Calculated properties

Compound & Symmetry & Case & Functional & Remark & Result & experiment \\
\hline
Ge3Si5 & R3m & neutral Ge vacancy (site 3 of 3), 32-atom cell, Ge-rich & rSCAN & doubtful: it includes the strain energy of another functional's geometry & defect formation energy 3.62 eV & - \\
zinc-blende CdSe (110) & #216 & d_slab = 12.9 Å & DFT-PBEsol & - & ionisation energy 5.67 eV & CdSe (phase not stated): ionisation energy = 6.62 eV (single crystal, (110) face, 1x1 surface) \\
Bi2SbGaTe6 & #8 & sheet, 1-layer & r2SCAN+rVV10 & doubtful & ionisation energy 5.22 eV & - \\
Zr3TiRe8 & #156 & - & DFT-r2SCAN & - & density of states N(E) averaged over approximately EF ± 0.4 eV 0.908 states/eV per atom; enthalpy of mixing ΔH_mix from the P63/mmc end members ZrRe2 and TiRe2 4.078 meV per atom & - \\
Sn7Si & #215 & - & DFT-PBEsol & - & density ρ 5.434 g/cm3; mean distance to the closest neighbouring atom 2.711 Å; a-axis lattice constant 6.403 Å; average distance d_avg from Si to the 4 nearest atoms 2.648 Å; average distance d_avg from Sn to the 4 nearest atoms 2.792 Å & - \\
WMoSi4 & #74 & Mn substitutional on W (Mn_W), 25% Mn doping & DFT-r2SCAN & - & density of states N(E) averaged over approximately EF ± 0.4 eV 0.149 states/eV per atom & - \\
Al2InGaO6 & #146 & Sn substitutional on Al (Sn_Al) (site 2 of 2), site fraction 1/8 & DFT-PBE & - & calculated width of the largest electronic gap close to EF 2.614 eV; calculated energy gap between occupied and unoccupied states 0.000 eV & - \\
Ag2Se & Cmcm & (100) surface, 9.0 Å film & DFT (LDA) & - & mean distance to the closest neighbouring atom 2.547 Å; vertical distance between the film's topmost and bottommost nuclei 7.242 Å; min. internuclear distance 2.472 Å & - \\
hcp Ir & #194 & - & DFT-r2SCAN & doubtful & avg. Fermi velocity vF 5.389 10⁵ m/s & - \\
NbWMoSi6 & Fmm2 & neutral O interstitial, 27-atom cell & r2SCAN+rVV10 & - & density of states N(E) averaged over approximately EF ± 0.4 eV 0.228 states/eV per atom & - \\
Al2AsP & #156 & neutral Al monovacancy (V_Al) (next to 1 As and 3 P), 32 atoms per supercell & DFT-PBEsol & doubtful: the moment doesn't fit the electron count, so bands are partly filled on this k-mesh & total spin moment per cell 1.35 μB; largest local spin magnetic moment μ_spin 0.370 μB & - \\
Nb6AlSn & #200 & - & SCAN & - & atomic volume 17.8 Å³/atom & - \\
InAlPSb (11-20) & #160 & d_slab = 8.5 Å & DFT-PBE & - & conduction band minimum below the vacuum level 3.93 eV & - \\
Ni3Al4 & C2/m & - & SevenNet-l3i5 (machine-learned potential) & - & E_f -0.48 eV/atom & - \\
Ti2CS & #194 & neutral native C interstitial (C_i), relative to the pure elements, supercell of 32 atoms & SevenNet-l3i5 (machine-learned potential) & - & defect formation energy 2.74 eV & - \\
KNbO3 & #38 & neutral K monovacancy (V_K), relative to the pure elements, supercell of 30 atoms & BLYP & doubtful: it includes the strain energy of another functional's geometry & defect formation energy 3.99 eV & - \\
Sr3Ti2SnO9 & #123 & N substitutional on O (N_O) (site 1 of 4), site fraction 1/18 & DFT-PBE & - & total spin moment per cell 1 μB; largest local spin magnetic moment μ_spin 0.479 μB & - \\
Hg2SSe & #115 & neutral Hg-on-S antisite defect (Hg_S), relative to the pure elements, supercell of 32 atoms & SevenNet-0 (machine-learned potential) & - & defect formation energy 0.60 eV & - \\
WSSe & R3m & sheet, 2 layers & PBE+D3(BJ) & doubtful & conduction band minimum below the vacuum level 4.52 eV & - \\
hexagonal close-packed Ni (0001) & - & d_slab = 14.3 Å & ADP (force field) & - & surface energy σ 1.92 J/m2 & Ni (fcc, Fm-3m): mean surface energy = 1.8 J/m² \\
α-CdSO4 & - & - & SevenNet-l3i5 (machine-learned potential) & - & E_f -1.36 eV/atom & formation enthalpy = -926.17 kJ/mol (298 K) \\
VCoSi (100) & #62 & d_slab = 6.0 Å & DFT-PBEsol & doubtful & density of states N(E) averaged over approximately EF ± 0.2 eV 0.827 states/eV per atom & - \\
Bi3SbS6 & - & neutral Bi monovacancy (V_Bi) (site 3 of 3) in a sheet, 30 atoms per supercell & DFT-PBE & doubtful & electron work function 5.40 eV & - \\
NbVO5 (010) & #8 & d_slab = 5.6 Å & DFT-PBE & - & conduction band minimum below the vacuum level 5.05 eV & - \\
InGa2Sb3 & #8 & - & DFT-PBE & doubtful: it relaxed to a cell whose proportions differ from the given one's by over 8% & atomic volume 32.1 Å³/atom & - \\
Ge3Si3N8 & #174 & B substitutional on Si (B_Si), site fraction 1/6 & DFT-PBE & doubtful: the moment doesn't fit the electron count, so bands are partly filled on this k-mesh & calculated width of the largest electronic gap close to EF 2.983 eV; calculated energy gap between occupied and unoccupied states 0.000 eV & - \\
LiAg2Ga (110) & #225 & d_slab = 4.4 Å & DFT-PBEsol & - & electron work function 3.78 eV & - \\
Nb3B2 & #127 & Hf substitutional on Nb (Hf_Nb) (6-fold site), site fraction 1/18 & DFT-PBEsol & doubtful: it includes the strain energy of another functional's geometry & substitution energy E_sub 0.29 eV & - \\
fluorite-type LaH2 (110) & - & d_slab = 7.9 Å & DFT (LDA) & doubtful: it includes the strain energy of another functional's geometry & surface energy σ 1.03 J/m2 & - \\
HfZr2TiN4 & #65 & C substitutional on N (C_N) (next to 2 Hf, 2 Ti and 2 Zr), 25% C doping & DFT-PBE & - & density of states N(E) averaged over approximately EF ± 0.4 eV 0.324 states/eV per atom & - \\
zinc-blende MgSe & - & - & DFT-PBEsol & - & calculated band gap Eg 2.52 eV & band gap = 4.0 eV (zincblende) \\
InAlAsSb & #160 & neutral In-on-As antisite defect (In_As), 28 atoms per supercell & PW91 & - & density of states N(E) averaged over approximately EF ± 0.4 eV 0.439 states/eV per atom & - \\